Simulation summary

(0001)-oriented D019 MoIr3 surface, 6.6 Å thick film / HSE / density of states within about 0.2 eV of the Fermi level: 0.427 states/eV per atom
W (#223) / GAM (remark: doubtful) / density of states within about 0.2 eV of the Fermi level: 0.294 states/eV per atom
NbSn2PtS8 (P2/m), sheet, 1 layer / r²SCAN+D3(BJ) (remark: doubtful) / density of states within about 0.2 eV of the Fermi level: 0.290 states/eV per atom
(10-11)-oriented IrRh4 surface (#166), 4.6 Å thick film / HSE / density of states within about 0.2 eV of the Fermi level: 1.138 states/eV per atom
HfTi2MoN4 (P-3m1), (11-20) surface, 5.9 Å film / GGA-PBEsol (remark: doubtful: the cells may differ in a second way, such as a distortion that only some of them made, so their differences needn't come from the stated change) / density of states within about 0.2 eV of the Fermi level: 0.469 states/eV per atom
(100)-oriented HfNb2Si2 surface (#127), 6.8 Å thick film / GGA-PBEsol / density of states within about 0.2 eV of the Fermi level: 1.051 states/eV per atom
(100)-oriented Pd2CuAl surface (#139), 8.0 Å thick film / GGA-PBEsol (remark: doubtful) / density of states within about 0.2 eV of the Fermi level: 0.396 states/eV per atom
(001)-oriented Fe5C2 surface (#15), 9.7 Å thick film / GGA-PBEsol / density of states within about 0.2 eV of the Fermi level: 0.925 states/eV per atom / spin polarisation near the Fermi level: -26.89 % / largest spin moment on one atom: 2.503 μB